the gas-phase dissociative electron attachment e⁻ + SbH2(SMe) → SbH2⁻ + SMe
functional: PBE0-D3(BJ)//ωB97X-D3(BJ)
remark: not checked against measurements
thermochemical threshold at 0 K: 1.05 eV

gas-phase dissociative ionization e⁻ + Rh(hfac)(C2H4) → Rh(hfac) + C2H4⁺ + 2 e⁻, hfac: hexafluoroacetylacetonato
functional: r²SCAN-D4//ωB97X-D3(BJ)
remark: not checked against measurements; a ground state's spin is unsure
thermochemical threshold at 0 K: 12.27 eV

HfCl<sub>3</sub>(PH<sub>3</sub>) + Cl⁻ channel of DEA to gaseous HfCl<sub>4</sub>(PH<sub>3</sub>)
functional: B2GP-PLYP-D3(BJ)//ωB97X-D3(BJ)
remark: not checked against measurements
thermochemical threshold at 0 K: 1.64 eV

the gas-phase dissociative electron attachment e⁻ + HfCpF3 → HfCpF2 + F⁻
functional: B2GP-PLYP-D3(BJ)//ωB97X-D3(BJ)
remark: not checked against measurements
thermochemical threshold at 0 K: 3.39 eV

ion-pair production in the gas phase (e + HfOF → HfF⁺ + O⁻ + e)
functional: r²SCAN-D4//ωB97X-D3(BJ)
remark: not checked against measurements
thermochemical threshold at 0 K: 13.18 eV

the gas-phase dissociative electron attachment e⁻ + AlMe2(PH3) → AlMe(PH3)⁻ + CH3
functional: B2GP-PLYP-D3(BJ)//ωB97X-D3(BJ)
remark: not checked against measurements
thermochemical threshold at 0 K: 2.12 eV

gas-phase dissociative electron attachment e⁻ + hmds → (CH3)2SiNSi(CH3)3 + CH3⁻, parent molecule: bis(trimethylsilyl)aminyl radical
functional: CCSD(T)//ωB97X-D3(BJ)
remark: not checked against measurements
thermochemical threshold at 0 K: 1.47 eV

dissociative electron capture by gaseous CHFCl to give CFCl⁻ and atomic hydrogen
functional: r²SCAN-D4//ωB97X-D3(BJ)
remark: not checked against measurements
thermochemical threshold at 0 K: 2.15 eV